Formula	Space group	Method	Remark	Result
MnZrSi	P$\bar{6}$2m	r2SCAN meta-GGA	-	site magnetic moment (max.) 3.25 μB; J$_s$ 0.64 T; modulus of the electron spin polarization P(E$_F$) 46 %; energy by which FM order is favored over the best competing order 89 meV per magnetic atom
RuHf$_{15}$Mg$_{16}$N$_{32}$	P$\bar{4}$m2	r²SCANh	the magnetic order is undecided	site magnetic moment (max.) 1.14 μB; J$_s$ 0.03 T
Yb$_7$K$_2$	P$\bar{3}$m1	r²SCAN+rVV10	-	site magnetic moment (max.) 0.03 μB; J$_s$ 0.02 T; modulus of the electron spin polarization P(E$_F$) 20 %
PdCoFe$_6$	P4/mmm	r2SCAN meta-GGA	the magnetic order is undecided	site magnetic moment (max.) 3.12 μB; J$_s$ 2.28 T; modulus of the electron spin polarization P(E$_F$) 63 %; energy by which FM order is favored over the best competing order 1 meV per magnetic atom
Ga$_2$Ca$_6$O	P2$_1$/c	r2SCAN meta-GGA	the magnetic order is undecided	site magnetic moment (max.) 0.19 μB; J$_s$ 0.10 T; modulus of the electron spin polarization P(E$_F$) 50 %
GaCo$_2$Sc$_4$Ge	P4/mmm	r2SCAN meta-GGA	-	site magnetic moment (max.) 1.75 μB; J$_s$ 0.19 T; modulus of the electron spin polarization P(E$_F$) 28 %; energy by which FM order is favored over the best competing order 47 meV per magnetic atom
GdGe39SbSe32S7	P1, No. 1	r2SCAN meta-GGA	the magnetic order is undecided	site magnetic moment (max.) 7.00 μB; J$_s$ 0.04 T; energy by which FM order is favored over the best competing order 0.0 meV per magnetic atom
Cu$_6$CsO$_8$	Pmmm	r2SCAN meta-GGA	the magnetic order is undecided	site magnetic moment (max.) 0.50 μB; J$_s$ 0.02 T; modulus of the electron spin polarization P(E$_F$) 47 %; energy by which FM order is favored over the best competing order -9 meV per magnetic atom
Ga$_6$Ni$_{17}$O$_{26}$	P1	r²SCAN+U	-	site magnetic moment (max.) 1.69 μB; J$_s$ 0.15 T; energy by which FM order is favored over the best competing order -62 meV per magnetic atom
Co3Ir3Al2	P4/mmm	r2SCAN meta-GGA	-	site magnetic moment (max.) 2.17 μB; J$_s$ 0.78 T; modulus of the electron spin polarization P(E$_F$) 59 %; energy by which FM order is favored over the best competing order 5 meV per magnetic atom
Co$_2$LaSrN$_2$	P4$_2$/nnm	r2SCAN meta-GGA	-	site magnetic moment (max.) 1.21 μB; J$_s$ 0.00 T; modulus of the electron spin polarization P(E$_F$) 0.00 %; energy by which FM order is favored over the best competing order -47 meV per magnetic atom
Eu2Pa2O7	Fd-3m	r2SCAN meta-GGA	the magnetic order is undecided	site magnetic moment (max.) 6.49 μB; J$_s$ 0.87 T; modulus of the electron spin polarization P(E$_F$) 80 %; energy by which FM order is favored over the best competing order 3 meV per magnetic atom